Relaxed structures from a DFT study of interstitial H in amorphous In-Sn oxide (In:Sn = 9:1)

They can include metastable forms and reference structures, such as a clean host or a free molecule. Learned potentials proposed many of the starting structures, and made any amorphous part.

A periodic cell (HIn54O93Sn6, charge +1), relaxed in r2SCAN:
154
Lattice="12.5936 0 0 0 12.5936 0 0 0 12.5936" pbc="T T T"
In 4.941 8.896 0.054
O 5.176 2.305 0.205
O 8.312 4.507 0.156
In 7.279 11.913 0.152
O 0.144 7.197 0.303
In 10 2.99 0.441
O 6.384 7.196 0.393
O 1.747 3.214 0.455
O 9.246 11.297 0.475
O 11.287 1.318 0.688
In 10.635 6.599 0.743
O 3.298 7.818 0.973
In 7.995 8.408 0.959
In 12.492 9.174 0.98
In 2.514 11.941 0.988
In 0.495 4.787 1.156
O 10.333 8.745 1.566
O 1.118 0.757 1.705
In 3.954 5.779 1.792
O 1.603 10.154 1.761
O 11.661 11.078 1.945
O 7.226 2.723 2.01
O 8.922 6.668 2.096
O 5.029 9.759 2.14
O 6.519 12.385 2.061
In 5.371 1.653 2.234
In 7.831 4.861 2.277
O 9.698 3.638 2.41
O 1.961 5.527 2.421
O 7.833 9.882 2.424
Sn 9.714 10.681 2.368
O 3.607 0.474 2.516
O 11.772 5.892 2.489
In 2.193 2.448 2.57
O 0.075 3.113 2.591
O 4.066 3.539 2.652
In 3.164 9.058 2.737
In 11.819 1.036 2.788
O 5.881 5.621 2.945
O 12.539 8.4 3.305
O 9.681 12.558 3.257
Sn 6.226 10.826 3.365
O 3.926 7.262 3.469
In 10.395 7.709 3.495
In 8.498 2.231 3.651
In 0.294 10.457 3.709
In 11.262 4.232 3.778
In 0.92 6.569 3.877
Sn 5.782 7.316 4.178
O 9.986 9.713 4.219
O 5.882 2.032 4.325
O 2.418 10.348 4.287
O 0.057 12.44 4.289
O 10.664 2.251 4.42
In 5.288 4.039 4.426
O 7.69 4.207 4.407
In 3.041 12.472 4.506
O 2.217 1.829 4.569
O 7.763 7.333 4.668
O 5.83 9.242 4.7
O 10.548 6.108 4.78
O 5.056 11.878 4.815
O 0.376 4.731 5.031
O 7.536 11.111 5.006
In 9.467 11.856 5.245
O 1.952 7.46 5.459
O 8.487 1.322 5.618
In 8.706 5.604 5.619
O 5.221 6.36 5.823
In 8.16 9.093 5.818
In 6.402 0.877 5.9
O 3.76 4.105 5.917
O 12.573 10.204 5.902
In 1.649 3.191 5.989
In 1.995 9.485 6.258
Sn 10.31 2.158 6.438
In 0.162 12.445 6.374
O 10.152 4.166 6.474
In 5.452 10.449 6.508
O 2.266 12.061 6.454
In 3.151 6.178 6.559
O 10.669 0.097 6.75
O 12.387 2.132 6.811
O 9.56 10.38 6.833
In 11.989 5.227 6.87
O 9.515 7.711 6.862
In 11.248 8.979 6.96
O 3.839 9.48 7.143
O 1.619 4.938 7.399
O 7.708 5.683 7.442
O 12.231 7.187 7.353
O 6.122 12.16 7.423
O 6.745 8.963 7.461
O 6.134 2.386 7.567
In 5.926 6.998 7.721
O 2.419 2.318 7.78
In 4.258 3.262 7.914
O 1.426 9.157 8.252
In 2.488 0.298 8.367
O 5.342 4.993 8.435
O 3.855 7.046 8.393
O 9.959 2.035 8.45
In 10.071 11.43 8.579
O 0.354 12.49 8.563
In 9.018 6.878 8.665
O 11.991 4.232 8.807
In 7.193 4.142 8.856
In 12.014 1.799 9.014
O 11.446 9.836 9.004
In 6.246 0.799 9.094
In 0.45 7.553 9.243
In 3.355 9.087 9.232
O 8.236 12.509 9.243
O 4.212 0.878 9.425
In 1.478 4.142 9.363
O 7.151 7.384 9.69
O 2.614 11.268 9.724
O 10.919 7.031 9.836
O 8.814 10.049 9.835
O 5.034 10.342 9.764
H 8.117 11.737 9.836
O 8.838 5.161 9.899
In 6.845 9.46 9.929
O 7.409 2.421 10.001
O 3.477 3.829 9.952
In 0.599 10.7 10.101
O 10.661 0.06 10.299
Sn 9.196 1.494 10.294
In 4.404 5.767 10.31
O 1.367 6.006 10.329
O 0.826 2.391 10.38
In 10.86 4.857 10.409
In 10.277 8.881 10.724
O 1.411 8.798 10.758
O 6.17 4.678 10.937
O 4.115 7.809 10.916
Sn 4.154 11.997 10.896
O 10.484 2.846 10.962
O 6.123 12.539 11.129
In 7.54 6.136 11.512
O 11.619 9.937 11.795
O 0.543 12.037 11.796
In 3.51 3.057 11.916
In 2.138 7.2 11.94
O 2.99 0.821 11.987
O 9.196 7.501 11.971
O 6.875 9.8 12.149
O 8.463 1.4 12.229
In 6.952 2.978 12.152
In 0.778 1.472 12.259
O 3.551 5.283 12.342
O 3.846 10.77 12.433
In 11.098 11.957 12.357
O 11.316 4.782 12.499

A periodic cell (HIn54O93Sn6, charge +1), relaxed in HSE06:
154
Lattice="12.5936 0 0 0 12.5936 0 0 0 12.5936" pbc="T T T"
In 4.933 8.905 0.032
O 5.196 2.34 0.238
O 8.266 4.487 0.176
In 7.271 11.91 0.168
O 0.114 7.249 0.311
In 9.987 2.979 0.44
O 6.389 7.224 0.357
O 1.741 3.205 0.453
O 9.235 11.344 0.538
O 11.283 1.317 0.714
In 10.649 6.604 0.748
O 3.292 7.833 0.937
In 8.005 8.392 0.965
In 12.467 9.213 0.976
In 2.553 11.941 1.005
In 0.478 4.746 1.181
O 10.319 8.74 1.583
O 1.134 0.746 1.686
In 3.933 5.784 1.775
O 1.604 10.157 1.754
O 11.649 11.052 1.986
O 7.254 2.678 2.073
O 8.923 6.647 2.084
O 4.997 9.817 2.077
O 6.507 12.37 2.067
In 5.394 1.653 2.257
In 7.842 4.836 2.3
O 9.729 3.631 2.395
O 1.937 5.561 2.388
O 7.823 9.865 2.416
Sn 9.706 10.658 2.406
O 3.615 0.492 2.517
O 11.778 5.879 2.492
In 2.2 2.422 2.573
O 0.092 3.096 2.619
O 4.024 3.562 2.632
In 3.182 9.065 2.716
In 11.846 1.02 2.784
O 5.882 5.599 2.958
O 12.542 8.39 3.335
Sn 6.213 10.799 3.344
O 9.665 12.502 3.318
O 3.942 7.257 3.402
In 10.42 7.683 3.487
In 8.556 2.24 3.661
In 0.318 10.446 3.712
In 11.272 4.231 3.787
In 0.931 6.569 3.875
Sn 5.766 7.297 4.181
O 9.952 9.633 4.235
O 2.433 10.35 4.27
O 0.052 12.426 4.28
O 5.742 2.084 4.365
O 10.662 2.252 4.428
In 5.19 4.071 4.406
O 7.744 4.184 4.399
In 3.08 12.477 4.511
O 2.223 1.827 4.568
O 5.696 9.228 4.616
O 7.722 7.305 4.702
O 10.515 6.08 4.759
O 5.1 11.906 4.782
O 7.525 10.973 5.02
O 0.377 4.737 5.051
In 9.391 11.861 5.291
O 1.994 7.447 5.441
O 8.46 1.325 5.615
In 8.701 5.572 5.622
O 5.196 6.318 5.796
In 8.242 9.04 5.808
In 6.359 0.986 5.921
O 3.718 4.112 5.933
O 0.018 10.188 5.909
In 1.648 3.168 6.003
In 2.043 9.47 6.238
Sn 10.323 2.156 6.442
In 5.555 10.462 6.444
O 2.244 12.097 6.417
In 0.149 12.422 6.357
O 10.171 4.156 6.489
In 3.133 6.162 6.58
O 10.66 0.104 6.737
O 12.387 2.129 6.813
O 9.6 10.375 6.846
In 12.001 5.22 6.892
O 9.557 7.699 6.886
In 11.283 8.978 6.971
O 3.862 9.684 7.136
O 1.624 4.912 7.433
O 7.704 5.67 7.448
O 12.248 7.18 7.354
O 6.764 8.921 7.374
O 6.176 12.197 7.38
O 6.09 2.411 7.602
In 5.939 6.99 7.677
O 2.434 2.284 7.778
In 4.224 3.282 7.934
O 1.507 9.082 8.226
In 2.514 0.256 8.328
O 3.9 7.112 8.318
O 10 2.027 8.454
O 5.303 5.014 8.451
O 0.373 12.485 8.544
In 10.078 11.414 8.597
In 9.008 6.878 8.667
O 11.993 4.271 8.834
In 7.151 4.167 8.884
In 12.045 1.776 8.99
O 11.482 9.85 9.003
In 6.252 0.781 9.089
In 0.462 7.56 9.235
In 3.417 9.117 9.163
O 8.243 12.505 9.257
O 4.224 0.822 9.402
In 1.461 4.163 9.409
O 7.164 7.399 9.684
O 2.619 11.254 9.719
O 10.906 7.035 9.824
O 8.836 10.034 9.843
O 5.074 10.331 9.79
O 8.823 5.173 9.905
H 8.138 11.743 9.855
O 7.413 2.42 9.973
O 3.46 3.829 9.979
In 6.875 9.453 9.985
In 0.603 10.722 10.117
O 10.643 0.064 10.299
Sn 9.201 1.506 10.28
In 4.387 5.779 10.328
O 1.426 6.047 10.323
O 0.778 2.415 10.391
In 10.835 4.859 10.415
In 10.301 8.866 10.725
O 1.286 8.817 10.77
O 6.178 4.691 10.916
O 4.066 7.818 10.886
Sn 4.155 11.993 10.889
O 10.442 2.87 10.979
O 6.116 12.545 11.146
In 7.547 6.136 11.521
O 11.553 9.973 11.827
O 0.496 12.056 11.774
In 2.096 7.274 11.934
O 3.003 0.819 11.986
In 3.526 3.083 11.957
O 9.205 7.495 11.978
In 6.95 2.969 12.116
O 8.459 1.414 12.205
In 0.809 1.456 12.247
O 6.881 9.808 12.16
O 3.596 5.269 12.349
O 3.821 10.768 12.403
In 11.061 11.981 12.361
O 11.321 4.795 12.497

A periodic cell (HIn54O93Sn6, charge -1), relaxed in r2SCAN:
154
Lattice="12.5936 0 0 0 12.5936 0 0 0 12.5936" pbc="T T T"
O 6.307 7.383 0.046
In 7.357 11.956 0.097
O 5.205 2.486 0.29
In 10.116 2.737 0.255
O 1.664 3.391 0.328
O 8.254 4.608 0.311
O 0.394 6.996 0.302
O 9.322 11.284 0.482
O 11.475 1.191 0.573
In 9.943 5.997 0.833
In 0.333 4.983 1.03
O 3.309 7.873 1.004
In 7.828 8.359 1.026
In 2.452 11.917 0.974
In 12.553 8.852 1.115
O 1.302 0.972 1.665
In 3.875 5.866 1.738
O 10.409 8.769 1.665
O 1.575 10.106 1.79
H 9.841 2.888 1.96
O 4.995 9.869 1.96
O 6.605 12.386 2.047
O 7.211 2.717 2.119
In 5.361 1.57 2.197
O 11.656 11.29 2.154
O 11.377 5.833 2.334
O 8.644 6.744 2.277
O 3.728 0.239 2.441
O 1.862 5.308 2.434
O 5.848 6.293 2.374
O 7.823 9.864 2.42
Sn 9.726 10.627 2.385
In 2.049 2.891 2.51
O 12.504 3.219 2.458
O 4.068 3.697 2.545
In 7.411 4.861 2.471
In 12.026 0.995 2.729
In 3.302 9.041 2.819
O 0.087 8.261 3.302
Sn 6.178 10.78 3.302
O 9.42 12.473 3.261
In 8.688 1.965 3.41
In 10.481 7.635 3.473
O 3.603 7.066 3.591
In 0.396 10.43 3.681
O 8.986 4.167 3.757
In 11.177 4.279 3.817
In 1.319 6.591 3.977
O 10.778 2.134 4.199
Sn 5.715 7.09 4.248
O 0.599 12.509 4.179
O 5.601 1.956 4.31
O 10.01 9.685 4.279
O 2.492 10.306 4.299
O 5.491 9.127 4.443
In 2.99 12.583 4.38
O 2.45 2.15 4.456
In 4.778 3.809 4.522
O 6.486 4.99 4.524
O 7.673 7.333 4.842
O 5.069 11.859 4.754
O 10.576 6.195 4.944
O 0.374 4.788 4.974
O 7.454 10.827 5.04
In 9.303 11.773 5.261
O 8.432 1.342 5.484
In 8.577 5.461 5.456
O 1.866 7.542 5.702
O 0.04 10.251 5.848
In 6.347 0.938 5.871
In 8.301 8.997 5.898
In 1.593 3.246 6.026
O 4.911 6.761 6.008
O 10.795 0.113 6.25
O 3.618 4.193 6.15
Sn 10.343 2.069 6.259
O 10.153 4.056 6.332
In 2.099 9.584 6.282
In 0.231 12.44 6.284
In 5.549 10.393 6.353
O 2.357 12.171 6.375
O 12.42 2.121 6.707
In 11.872 5.354 6.78
In 3.042 6.244 6.793
O 9.65 7.798 6.973
In 11.343 9.082 7.021
O 9.6 10.466 6.954
O 3.906 9.665 7.237
O 6.246 12.131 7.326
O 1.455 4.991 7.418
O 7.789 5.703 7.404
O 12.257 7.254 7.403
O 6.138 2.384 7.534
O 6.795 8.985 7.46
In 5.949 7.017 7.73
O 2.364 2.358 7.818
In 4.266 3.183 8.065
In 2.532 0.327 8.302
O 9.981 1.734 8.287
O 1.45 9.284 8.26
O 5.354 4.991 8.424
O 3.838 7.097 8.538
O 0.399 12.497 8.482
O 11.896 4.189 8.698
In 8.957 7.08 8.738
In 7.226 4.131 8.765
In 12.005 1.782 8.889
In 9.806 11.091 8.915
In 6.352 0.646 9.069
O 11.504 9.796 9.142
In 0.484 7.601 9.25
O 4.297 0.951 9.302
In 3.407 9.203 9.261
In 1.404 4.158 9.35
O 8.162 12.235 9.525
O 6.941 7.348 9.662
O 8.921 9.279 9.72
O 2.668 11.366 9.703
O 5.111 10.473 9.826
O 7.483 2.386 9.902
O 8.771 5.242 9.898
O 10.967 6.948 9.887
O 3.43 3.876 9.956
In 6.875 9.492 9.965
In 0.656 10.743 10.04
Sn 9.185 1.276 10.175
O 0.738 2.4 10.314
In 10.784 4.809 10.296
In 4.414 5.822 10.264
O 1.423 6.033 10.264
O 10.69 12.468 10.361
O 1.416 8.836 10.744
O 10.407 2.739 10.775
O 6.152 4.581 10.914
O 4.09 7.925 10.919
Sn 4.158 12.149 10.9
In 10.452 8.642 10.999
O 6.038 0.193 11.265
In 7.428 6.132 11.441
O 0.68 11.992 11.822
O 3.02 0.979 11.93
In 3.534 3.179 11.947
In 2.227 7.238 11.88
O 11.73 9.804 12.002
In 6.99 2.946 12.069
O 9.122 7.407 12.095
O 6.919 9.928 12.115
O 8.473 1.378 12.184
In 0.865 1.507 12.185
O 3.588 5.377 12.274
O 3.737 10.84 12.332
O 11.192 4.664 12.373
In 11.231 11.827 12.406
In 4.895 9.037 12.569

A periodic cell (HIn54O93Sn6, charge -1), relaxed in HSE06:
154
Lattice="12.5936 0 0 0 12.5936 0 0 0 12.5936" pbc="T T T"
O 6.314 7.421 0.035
In 7.354 11.967 0.106
In 10.123 2.7 0.246
O 5.226 2.503 0.296
O 1.668 3.388 0.329
O 8.185 4.618 0.321
O 0.415 6.975 0.337
O 9.313 11.351 0.542
O 11.493 1.189 0.576
In 9.904 5.945 0.845
O 3.309 7.881 0.99
In 7.846 8.352 1.033
In 2.466 11.917 0.983
In 0.316 4.972 1.051
In 12.54 8.835 1.113
O 1.311 0.968 1.643
In 3.855 5.876 1.734
O 10.406 8.791 1.715
O 1.553 10.112 1.778
H 9.819 2.955 1.929
O 4.968 9.883 1.956
O 6.566 12.365 2.026
In 5.37 1.559 2.204
O 7.207 2.697 2.204
O 11.626 11.331 2.235
O 11.35 5.814 2.332
O 8.629 6.733 2.271
O 3.713 0.262 2.441
O 1.851 5.316 2.437
O 5.828 6.263 2.383
O 7.817 9.859 2.414
Sn 9.713 10.639 2.421
In 2.05 2.89 2.508
O 12.516 3.22 2.473
O 4.049 3.706 2.547
In 7.403 4.841 2.486
In 12.068 0.988 2.733
In 3.293 9.043 2.809
O 0.097 8.255 3.304
Sn 6.176 10.766 3.289
O 9.323 12.447 3.311
In 8.714 1.96 3.432
In 10.487 7.63 3.473
O 3.59 7.082 3.574
In 0.403 10.425 3.682
O 9.003 4.168 3.759
In 11.185 4.281 3.833
In 1.333 6.595 3.979
O 10.785 2.118 4.178
Sn 5.721 7.083 4.235
O 0.628 12.494 4.181
O 5.501 1.924 4.337
O 9.979 9.658 4.306
O 2.476 10.272 4.3
O 2.407 2.147 4.446
O 5.516 9.102 4.409
In 3.006 12.589 4.381
In 4.78 3.815 4.506
O 6.493 4.964 4.515
O 5.071 11.826 4.716
O 10.57 6.209 4.948
O 7.665 7.303 4.855
O 0.377 4.798 4.987
O 7.45 10.803 5.043
In 9.273 11.781 5.302
O 8.438 1.368 5.511
In 8.589 5.452 5.451
O 1.885 7.501 5.72
In 6.352 0.983 5.879
In 8.311 8.982 5.872
O 0.06 10.228 5.873
In 1.605 3.238 6.029
O 4.925 6.725 5.985
O 3.622 4.181 6.132
O 10.817 0.119 6.206
Sn 10.375 2.067 6.249
O 10.207 4.048 6.298
In 2.097 9.535 6.281
In 5.58 10.4 6.318
In 0.246 12.423 6.274
O 2.365 12.192 6.36
O 12.437 2.117 6.705
In 11.901 5.367 6.785
In 3.074 6.22 6.8
O 9.638 7.819 7.001
In 11.322 9.093 7.032
O 9.603 10.481 6.974
O 3.916 9.709 7.181
O 6.223 12.156 7.293
O 1.486 4.975 7.428
O 7.803 5.679 7.404
O 12.25 7.271 7.414
O 6.793 8.961 7.404
O 6.114 2.389 7.545
In 5.981 7.008 7.695
O 2.383 2.338 7.812
In 4.255 3.192 8.055
In 2.56 0.303 8.282
O 10.036 1.745 8.281
O 1.542 9.232 8.309
O 5.337 4.994 8.414
O 3.906 7.116 8.508
O 0.432 12.494 8.469
O 11.91 4.242 8.713
In 8.96 7.069 8.742
In 7.198 4.152 8.785
In 12.047 1.768 8.862
In 9.808 11.085 8.938
In 6.348 0.641 9.053
O 11.525 9.819 9.13
In 0.491 7.597 9.25
In 3.507 9.217 9.189
O 4.302 0.915 9.301
In 1.404 4.169 9.364
O 8.177 12.283 9.457
O 6.966 7.361 9.65
O 2.694 11.346 9.698
O 8.935 9.299 9.759
O 5.157 10.466 9.815
O 7.482 2.397 9.879
O 8.76 5.251 9.907
O 10.955 6.941 9.886
O 3.428 3.862 9.963
In 6.899 9.475 10.023
In 0.691 10.726 10.04
Sn 9.187 1.295 10.145
In 4.366 5.831 10.245
O 1.523 6.065 10.219
O 0.706 2.425 10.319
In 10.762 4.8 10.299
O 10.656 12.471 10.372
O 10.378 2.753 10.777
O 1.198 8.807 10.832
O 6.147 4.608 10.887
O 4.037 7.97 10.904
Sn 4.164 12.152 10.898
In 10.474 8.618 11.001
O 6.046 0.173 11.251
In 7.413 6.147 11.446
O 0.65 11.993 11.791
O 3.028 0.982 11.919
In 2.206 7.276 11.878
In 6.985 2.961 12.024
In 3.544 3.196 11.967
O 9.133 7.393 12.115
O 11.624 9.815 12.085
O 6.921 9.943 12.131
O 8.458 1.401 12.155
In 0.883 1.496 12.171
O 3.601 5.388 12.268
O 3.736 10.853 12.325
O 11.177 4.663 12.372
In 11.207 11.842 12.4
In 4.886 9.046 12.574

A periodic cell (HIn54O93Sn6, charge -1), relaxed in r2SCAN:
154
Lattice="12.5936 0 0 0 12.5936 0 0 0 12.5936" pbc="T T T"
In 4.973 8.931 0.02
In 7.33 11.966 0.034
O 8.255 4.443 0.139
O 5.163 2.417 0.248
O 0.091 7.198 0.306
O 6.404 7.262 0.348
In 9.963 2.93 0.391
O 1.777 3.213 0.457
O 9.26 11.392 0.524
O 11.29 1.302 0.693
In 10.624 6.494 0.765
In 8.077 8.439 0.829
O 3.318 7.834 0.935
In 2.494 11.903 1.005
In 12.38 9.143 1.079
In 0.533 4.77 1.159
O 10.221 8.752 1.635
O 1.092 0.722 1.682
O 1.56 10.11 1.732
In 3.969 5.786 1.795
O 6.324 12.395 1.795
O 8.898 6.598 2.046
O 7.259 2.654 2.062
O 5.006 9.741 2.119
O 11.616 11.066 2.068
In 5.367 1.666 2.229
In 7.83 4.786 2.27
O 7.782 9.901 2.256
O 9.728 3.603 2.375
O 1.957 5.659 2.404
Sn 9.642 10.731 2.414
O 3.571 0.492 2.499
O 11.787 5.828 2.461
In 2.216 2.404 2.568
O 0.135 3.094 2.597
O 4.052 3.589 2.654
In 3.144 9.024 2.699
In 11.832 0.988 2.816
O 5.927 5.626 2.931
Sn 6.209 10.905 3.2
O 12.394 8.406 3.335
O 4.071 7.329 3.441
O 9.702 12.583 3.354
In 10.144 7.705 3.535
In 8.567 2.195 3.65
In 0.3 10.449 3.735
In 11.291 4.202 3.765
In 0.814 6.593 3.882
H 7.587 11.708 4.004
Sn 5.92 7.374 4.141
O 2.424 10.296 4.227
O 9.69 9.724 4.268
O 0.234 12.456 4.289
O 5.766 2.002 4.352
O 10.742 2.241 4.403
In 5.318 4.044 4.422
O 7.708 4.184 4.414
In 3.045 12.449 4.487
O 2.296 1.841 4.579
O 7.912 7.255 4.628
O 10.569 6.088 4.744
O 6.277 9.326 4.696
O 5.045 11.779 4.689
O 0.39 4.735 5.032
O 2.008 7.465 5.378
In 9.202 11.887 5.372
O 8.491 1.461 5.628
In 8.755 5.532 5.671
O 5.289 6.424 5.773
O 3.799 4.143 5.912
In 8.196 8.992 5.914
O 0.009 10.159 5.893
In 6.347 0.889 5.958
In 1.675 3.18 5.992
In 2.065 9.495 6.22
Sn 10.36 2.118 6.424
O 7.363 11.641 6.378
O 2.249 11.911 6.374
In 0.157 12.39 6.394
O 10.215 4.138 6.456
In 3.186 6.169 6.499
In 5.542 10.571 6.536
O 10.661 0.067 6.673
O 12.432 2.098 6.813
O 9.628 10.292 6.829
In 12.007 5.25 6.873
O 9.594 7.616 6.88
In 11.289 8.964 6.995
O 3.977 9.405 6.993
O 12.387 7.223 7.271
O 1.652 4.922 7.39
O 5.016 12.5 7.378
O 7.727 5.716 7.466
O 6.777 8.92 7.503
O 6.204 2.397 7.577
O 2.5 2.244 7.71
In 5.921 6.976 7.715
In 4.291 3.224 7.94
In 2.891 0.211 8.146
O 1.581 9.199 8.26
O 10.045 2.031 8.433
O 5.321 4.984 8.407
O 3.852 7.055 8.354
O 0.546 12.484 8.522
In 9.797 11.234 8.681
In 7.188 4.153 8.842
O 12.012 4.284 8.79
In 8.937 7.054 8.757
In 6.217 0.668 9.049
In 12.075 1.661 8.999
O 11.51 9.886 9.002
In 3.548 9.167 9.109
In 0.579 7.545 9.171
O 8.144 12.411 9.257
In 1.455 4.157 9.366
O 4.214 1.103 9.611
O 8.953 9.358 9.562
O 5.189 10.469 9.627
O 11.028 6.936 9.747
O 6.962 7.325 9.732
O 2.759 11.284 9.669
O 3.442 3.863 9.934
O 8.804 5.229 9.898
In 6.921 9.465 9.887
O 7.394 2.411 9.955
In 0.696 10.781 9.955
Sn 9.137 1.382 10.176
O 10.642 12.567 10.24
In 4.339 5.823 10.276
O 1.566 6.068 10.277
O 0.73 2.457 10.418
In 10.801 4.788 10.366
In 10.572 8.714 10.734
O 1.127 8.829 10.789
O 10.364 2.796 10.921
O 6.113 4.666 10.907
O 4.047 7.928 10.87
Sn 4.13 12.12 10.952
O 6.055 0.065 11.174
In 7.5 6.099 11.514
O 0.525 12.043 11.708
In 3.526 3.112 11.889
In 2.087 7.331 11.93
O 9.269 7.41 11.934
In 6.926 2.917 12.034
O 6.934 9.836 12.039
O 11.485 9.953 11.972
O 2.961 0.838 12.07
O 8.442 1.356 12.171
In 0.786 1.47 12.26
O 3.572 5.324 12.335
In 11.086 11.98 12.309
O 3.822 10.767 12.39
O 11.337 4.715 12.461

A periodic cell (HIn54O93Sn6, charge -1), relaxed in HSE06:
154
Lattice="12.5936 0 0 0 12.5936 0 0 0 12.5936" pbc="T T T"
In 4.967 8.926 0.015
In 7.322 11.973 0.03
O 5.198 2.375 0.219
O 8.232 4.437 0.159
O 0.05 7.274 0.322
O 6.414 7.278 0.333
In 9.957 2.918 0.393
O 1.78 3.184 0.439
O 9.242 11.46 0.587
O 11.287 1.298 0.704
In 10.644 6.497 0.792
In 8.083 8.439 0.833
O 3.292 7.831 0.916
In 2.537 11.891 1.019
In 12.332 9.185 1.119
In 0.533 4.704 1.184
O 1.101 0.698 1.646
O 10.19 8.759 1.688
O 1.558 10.115 1.724
In 3.962 5.79 1.792
O 6.278 12.375 1.757
O 7.268 2.639 2.11
O 8.905 6.577 2.051
O 4.975 9.77 2.091
O 11.594 11.046 2.139
In 5.385 1.648 2.217
In 7.841 4.77 2.29
O 7.771 9.89 2.251
O 9.742 3.589 2.366
O 1.955 5.651 2.388
Sn 9.613 10.734 2.444
O 3.569 0.485 2.502
O 11.817 5.795 2.459
In 2.224 2.36 2.561
O 0.157 3.065 2.616
O 4.048 3.544 2.625
In 3.142 9.026 2.682
In 11.851 0.966 2.805
O 5.92 5.594 2.966
Sn 6.196 10.898 3.182
O 4.103 7.34 3.39
O 12.387 8.392 3.36
O 9.7 12.568 3.394
In 10.101 7.707 3.557
In 8.593 2.201 3.67
In 11.3 4.197 3.767
In 0.301 10.43 3.758
In 0.818 6.585 3.869
H 7.558 11.741 3.931
Sn 5.918 7.353 4.164
O 2.409 10.263 4.227
O 9.646 9.712 4.296
O 0.264 12.448 4.275
O 5.744 1.972 4.362
O 10.75 2.251 4.402
In 5.289 3.993 4.38
O 7.733 4.172 4.418
In 3.042 12.438 4.483
O 2.305 1.838 4.573
O 10.536 6.073 4.717
O 7.897 7.244 4.659
O 6.269 9.307 4.665
O 5.014 11.741 4.663
O 0.393 4.741 5.043
O 2.014 7.434 5.378
In 9.226 11.906 5.393
O 8.507 1.479 5.647
In 8.753 5.514 5.676
O 5.261 6.479 5.804
O 3.812 4.164 5.887
In 8.196 9.013 5.919
O 0.016 10.15 5.909
In 6.371 0.894 5.969
In 1.697 3.173 5.99
In 2.063 9.46 6.215
O 7.362 11.621 6.278
Sn 10.39 2.134 6.42
O 2.256 11.91 6.361
In 0.178 12.388 6.374
O 10.239 4.147 6.468
In 3.195 6.168 6.515
In 5.541 10.56 6.481
O 10.708 0.108 6.617
O 12.46 2.135 6.815
In 12.034 5.243 6.884
O 9.588 7.659 6.901
O 9.635 10.328 6.857
In 11.282 8.983 7.014
O 3.966 9.437 6.985
O 12.361 7.222 7.283
O 1.686 4.894 7.412
O 5.069 12.471 7.375
O 7.736 5.719 7.473
O 6.773 8.931 7.486
O 6.18 2.398 7.579
O 2.568 2.204 7.657
In 5.935 6.987 7.723
In 4.289 3.255 7.922
In 2.95 0.188 8.111
O 1.598 9.157 8.259
O 10.113 2.035 8.434
O 5.312 4.994 8.416
O 3.875 7.061 8.356
O 0.546 12.48 8.489
In 9.767 11.213 8.728
O 12.034 4.367 8.824
In 8.949 7.061 8.761
In 7.175 4.193 8.865
In 12.123 1.653 8.962
O 11.503 9.897 9.01
In 6.217 0.7 9.051
In 3.563 9.149 9.08
In 0.557 7.543 9.168
O 8.152 12.484 9.171
In 1.453 4.199 9.413
O 4.218 1.06 9.606
O 8.95 9.383 9.616
O 2.761 11.276 9.638
O 6.987 7.335 9.726
O 5.173 10.407 9.666
O 11.009 6.959 9.758
O 7.404 2.441 9.935
O 8.81 5.251 9.907
In 6.921 9.453 9.917
In 0.7 10.801 9.911
O 3.433 3.865 9.955
Sn 9.143 1.411 10.146
O 10.583 12.558 10.248
In 4.327 5.827 10.309
O 1.573 6.113 10.311
O 0.714 2.47 10.403
In 10.794 4.801 10.384
In 10.598 8.721 10.757
O 1.004 8.857 10.778
O 10.328 2.827 10.932
O 6.139 4.694 10.891
O 4 7.92 10.879
Sn 4.134 12.084 10.931
O 6.066 0.004 11.133
In 7.522 6.109 11.527
O 0.453 12.059 11.632
In 3.555 3.125 11.922
In 2.021 7.439 11.93
In 6.936 2.937 12.008
O 9.284 7.409 11.963
O 11.38 9.974 12.049
O 2.968 0.796 12.062
O 8.428 1.367 12.135
O 6.935 9.836 12.05
In 0.823 1.433 12.224
In 11.04 12.007 12.29
O 3.666 5.268 12.364
O 3.803 10.746 12.365
O 11.351 4.73 12.468
